Computed values

Crystal	Symmetry	System	Method	Remark	Result
gaseous HfCl4(OH2)	-	name: aquatetrachlorohafnium	binary-encounter-Bethe (BEB) theory on Hartree-Fock orbitals with an ωB97M-V threshold	not checked against measurements; Hartree-Fock's electronic state may differ from DFT's	maximum total electron-impact ionization cross section 17.8 Å²; position of the maximum in the electron ionisation cross-section 74 eV
clean Ru(0001)	-	isopropoxodimethylaluminium adsorbed, slab cell with a surface area of 1.01 nm²	transition-state theory on optB88-vdW//r²SCAN+rVV10	not checked against measurements	Arrhenius E_des for intact molecular desorption at 250 °C 1.96 eV; lg(k_des/s⁻¹), molecular desorption, T = 150 °C -3.4; lg(k_des/s⁻¹), molecular desorption, T = 250 °C 1.1; lg(k_des/s⁻¹), molecular desorption, T = 350 °C 4.1; lg(k_des/s⁻¹), molecular desorption, T = 450 °C 6.3
dried a-SiO2 with strained, exposed Si atoms and 1.4 free OH groups per nm²	-	C atom (bonded to 3 H and C; one of 2 alike) of intact adsorbed acetylacetone (enol), adsorbed at an areal density of 0.69/nm²	HSE06 ΔSCF on r²SCAN+rVV10 geometries	its lab check passed, but had no case like this; one small patch, and a learned potential made the glass; the surface is metastable, as it has a lower form; at best metastable, as a reacted form is lower	C 1s core-level binding energy (CLBE, from the surface's pre-adsorption vacuum level, aligned to one measured peak) 291.37 eV
Al2Ti	Cmmm	0.2 at.% excess Al, with the a axis shorter than b	r²SCAN + dilute-defect thermodynamics	this method missed its lab check on diffusion in compounds; uses lower magnetic states in which it wasn't relaxed	Arrhenius activation energy of D_c for the Al antisite-vacancy pair at 300 °C, including defect formation and migration 3.59 eV; Arrhenius activation energy of D_c for the Ti antisite-vacancy pair at 300 °C, including defect formation and migration 5.76 eV
H atom elimination from CHF2Cl upon gas-phase electron capture to leave the CF2Cl⁻ anion	-	-	B2GP-PLYP-D3(BJ)//ωB97X-D3(BJ)	not checked against measurements	thermodynamic threshold (T = 0 K) 2.27 eV
GaF2(C2H4)⁺ formation from gas-phase GaF3(C2H4) (e⁻ + GaF3(C2H4) → GaF2(C2H4)⁺ + F + 2e⁻)	-	-	CCSD(T)//ωB97X-D3(BJ)	not checked against measurements	thermodynamic threshold (T = 0 K) 13.02 eV
gaseous Si(vinyl)Cl3⁺	-	doublet, cation of: trichloro(vinyl)silane	ωB97X-D3(BJ)	-	largest angle subtended at Si by two Cl atoms 115 degrees
Co(0001) with adsorbed CHCHCCHC	-	-	optB88-vdW//rev-vdW-DF2	the same calculation in rev-vdW-DF2 missed its lab check	E_f (vs. CH4(g), H2(g)) 5.66 eV
an O vacancy near the interface of amorphous HfO2 on amorphous In3GaZn2O8	-	0.5 Å into the amorphous In3GaZn2O8 from interface 1	HSE	one site in one model; the glass itself may hold the carrier; a lower structure may be missing; this method missed its lab check	Fermi level above the amorphous In3GaZn2O8 VBM at which charge states +2 and 0 have equal formation energy 1.77 eV
substitutional nitrogen impurity (N_O) in an amorphous oxide of Ga and Zn in the atomic ratio 1:2	-	O site with Ga–O = 1.82 Å and Zn–O = 1.92, 1.99 Å before defect formation, E_F = E_CBM, chemical potentials from ½N2 and ½O2	DD-PBE0	a learned potential made the glass; not checked against measurements, and a related check on crystals missed; one site in one model	defect formation energy, q = +1 6.87 eV; defect formation energy, q = -1 3.20 eV
aqueous conversion of [Mn(OH)3(H2O)3] (octahedral, quintet) to [Mn(OH)3(H2O)] (square planar, quintet)	-	equation balanced using liquid H2O	r²SCAN-D4/SMD//B3LYP-D4 with no outer waters	not checked against measurements	standard Gibbs energy change (ΔG°, 25 °C) 13.9 kJ/mol
adsorbed H2O2 on unpassivated Si(100) with a p(2×2) buckled-dimer reconstruction	-	molecular adsorbate, areal density 0.85 nm⁻²	rev-vdW-DF2//r²SCAN+rVV10	the same calculation in r2SCAN+rVV10 missed its lab check; at best metastable, as a reacted form is lower in r2SCAN+rVV10	electronic adsorption energy ΔE_ads, exothermic negative -0.92 eV
ZrCp(NMe2)3 adsorbed on bare RuAl(110)	-	molecular adsorbate, areal density 1.00 nm⁻²	r²SCAN+rVV10	-	net QTAIM charge of the adsorbate -0.29 e; ΔΦ -1.52 eV
Al_5 cluster on monolayer MoS2	-	lowest-energy structure lying parallel to the surface	r²SCAN+rVV10	-	minimum intra-cluster Al-Al bond length 2.59 Å; nearest-neighbour distance to surface S 2.36 Å; sum of the Bader charges of the cluster atoms 1.79 e; sum of the Hirshfeld spin moments of the cluster atoms 0.2 μB; cluster–support adhesion energy, E_adh (gas-phase cluster fixed in the adsorbed geometry as reference, positive for binding) 2.16 eV
amorphous In-Ga oxide (In:Ga = 2:1)	-	In atom (bonded to 6 O; 3.24 Å from the defect) at interstitial H (charge -1; as H on metal; nearest metals In at 1.8 Å, In at 2.2 Å, In at 2.5 Å, In at 3.0 Å and In at 3.2 Å)	LAK on r²SCAN geometries	such values missed their lab check, which had only other elements; a learned potential made the glass; usually not the lowest form at this charge; includes a lasting rearrangement of the glass; the sign means little, as η is near 1	indium-115 quadrupolar coupling C_Q 199 MHz
clean Mo(110)	-	C atom (in C3H9Si; bonded to 3 H and Si) of the adsorbed product of the step SiHMe3 → SiMe3* + H*, adsorbed at an areal density of 0.89/nm²	RPBE ΔSCF on r²SCAN+rVV10 geometries	not checked against measurements; the product may have lower forms	core-level C 1s binding-energy shift (relative to C bonded to 3 H and Si in gaseous SiHMe3, after adding the adsorbate-free surface's work function) -1.59 eV
C-doped InP (F-43m, 6.25% of P sites substituted, 1.2×10²¹ cm⁻³)	-	periodically arranged neutral dopants, cell fixed to the undoped r2SCAN+rVV10 one	r²SCAN	the same calculation in HSE06 missed its lab check	spin-orbit-induced change in the Drude effective mass of the dopant-free host with the same number of holes in rigid bands 4 %
Al(N(CH3)2)(hfac) adsorbed on Al-terminated θ-CuAl2(001)	-	hfac: hexafluoroacetylacetonate	rev-vdW-DF2	-	maximum Al-O bond length within the adsorbate 1.83 Å; maximum O-C bond length within the adsorbate 1.49 Å; longest C-C bond length in the adsorbate 1.52 Å; maximum C-F bond length within the adsorbate 1.37 Å
isolated neutral Mn–In diatomic system	-	lowest electronic state found, relative to the separated-atom limit	scalar-relativistic ωB97M-V	not checked against measurements	potential energy of interaction with the atoms 1.3 Å apart 45.99 eV; potential energy of interaction with the atoms 1.4 Å apart 31.04 eV; potential energy of interaction with the atoms 1.5 Å apart 20.59 eV; potential energy of interaction with the atoms 1.6 Å apart 13.73 eV; potential energy of interaction with the atoms 1.8 Å apart 6.162 eV; potential energy of interaction with the atoms 2 Å apart 2.840 eV
zincblende SiGe	-	Si vacancy defect, an ordered alloy, charge +1, spin 1/2, about C3v symmetry, nucleus: Si with 4 Ge at 2.40 to 2.43 Å, 5.95 Å from the atom with the most spin, mean of 3 alike	HSE	sensitive to the k-mesh; the isotropic part lacks core polarization	isotropic HFCC of ²⁹Si -10.7 MHz; anisotropic ²⁹Si hyperfine constant b (A∥ = a + 2b) -3.13 MHz
amorphous In2O3	-	O atom (bonded to 3 In; to 4 In without the defect; 2.73 Å from the defect) at interstitial H (charge -1; as a hydroxyl; nearest metals In at 2.6 Å, In at 2.7 Å, In at 2.8 Å, In at 2.9 Å and In at 3.0 Å)	r²SCAN	such values missed their lab check; a learned potential made the glass; metals trap two of the electrons, and in HSE06 such forms are almost never as stable as charge +1; includes a lasting rearrangement of the glass	nuclear quadrupole coupling constant C_Q of ¹⁷O 5.58 MHz; EFG asymmetry parameter η 0.39
adsorbed C2H4 on Si–Ti-terminated C54-TiSi2(131) (lattice constants ordered a < b < c)	-	-	r²SCAN+rVV10//rev-vdW-DF2	the same calculation in rev-vdW-DF2 missed its lab check on binding energies	Gibbs free energy change on adsorption (harmonic) at 200 °C and 10 Pa -0.23 eV; Gibbs free energy change on adsorption (harmonic) at 300 °C and 10 Pa 0.04 eV; Gibbs free energy change on adsorption (harmonic) at 400 °C and 10 Pa 0.30 eV
formation of Mo(PF3)5* and PF3* from Mo(PF3)6* on (10-11)-oriented hexagonal MoSi2 with a terminating Si layer	-	-	rev-vdW-DF2	this method missed its lab check	activation energy from the adsorbed reactant 1.36 eV; E_TS relative to the gas-phase reactant 0.86 eV
wurtzite CdSe	-	interstitial H	r²SCAN+rVV10 with HSE06 band edges + a hydrogenic model with r²SCAN's band mass	spin-orbit coupling matters here, and is left out	(+1/0) CTL above the VBM 1.57 eV; (+1/0) CTL below the CBM 0.02 eV
β-Si3N4	-	complex formed by C incorporated on the Si sublattice and C incorporated on the Si sublattice, spin-1/2 center with charge +1, near-Cs symmetry	DD-PBE0 on HSE06 geometries	-	summed spin population Σρ(C) -0.01 electrons; summed spin population Σρ(N) 1.00 electrons; summed spin population Σρ(Si) 0.01 electrons
the gas-phase dissociative electron attachment e⁻ + Si(SH)3 → Si(SH)2 + SH⁻	-	-	r²SCAN-D4//ωB97X-D3(BJ)	not checked against measurements	thermodynamic threshold (T = 0 K) -0.08 eV
hydroxylated monoclinic ZrO2(-111), with 4.5 bridging OH per nm²	-	reaction O-H* + O-Zr(NMe2)3* → (O)2Zr(NMe2)2* + HNMe2 (later ligand exchange; following O-H* + Zr(NMe2)4 → O-Zr(NMe2)3* + HNMe2; the grafted Zr is bonded to two O of the surface), 1.33 nm² cell	RPBE//r²SCAN+rVV10	r2SCAN+rVV10 missed its lab check on barriers	E_act 0.85 eV; activation energy of the reverse reaction starting from the adsorbed products 0.68 eV
loss of CO from gas-phase Ru(C2H4)(CO)2⁺ to form Ru(C2H4)(CO)⁺	-	-	ωB97M-V//ωB97X-D3(BJ)	not checked against measurements; unsure, as CCSD(T) disagrees	dissociation energy at 0 K 1.57 eV
perovskite (SrTiO3)_8 containing 4 substitutional Ba at Sr positions	-	one quasi-random cell, stress-free, space group Cc	r²SCAN+rVV10	not checked against measurements	calculated band gap 2.49 eV
substrate-free Hf0.5Zr0.5O2 film with a thickness of 5 cation layers, cut parallel to the (111) plane of the polar Pca21 crystal	-	c as the polar axis, Hf and Zr alternating plane by plane, each face of the 45 Å² slab cell carrying 4 × (NH instead of O)	r²SCAN+rVV10	the same calculation in HSE06 missed its lab check; sensitive to the arrangement of H; the k-mesh can miss a band edge	bulk-referenced ionization potential of the positively polarized surface 4.77 eV; ionization energy (IE) from the bulk VBM at the face with negative polarization charge 6.49 eV
Cl at the Σ5 (210)[001] symmetric tilt grain boundary in fcc Ir	-	dopant on Ir site, 3.03 dopant atoms/nm²	PBEsol + spin-orbit coupling + Landauer transport	the same calculation in r2SCAN missed its lab check on pure metals' clean boundaries; may not be converged	impurity-induced excess boundary resistance (resistance × area) 0.129 fΩ m²; specific resistance 0.627 fΩ m²; average electron reflection coefficient 55.1 %; area-normalised Landauer conductance, G/A 0.8784 ×10¹⁵ S/m²
dissociation step *CHCHCC → *CHCC + *CH on the (111) facet of Cu	-	-	r²SCAN+rVV10//rev-vdW-DF2	not checked against measurements	reaction energy relative to isolated adsorbed species, without coadsorbate interactions 1.55 eV